formula	symmetry	functional	remark	calculated energy gap [eV]
TmNbO4	C2/c	DFT-r2SCAN	4f levels left out	4.13
CaAuBi	P6_3mc	DFT-HSE06	-	0.00
C12H6N4O2Zn	Pc	r2SCAN+rVV10	-	2.48
Ag2Mg(CO3)2	C2/m	DFT-r2SCAN	-	1.76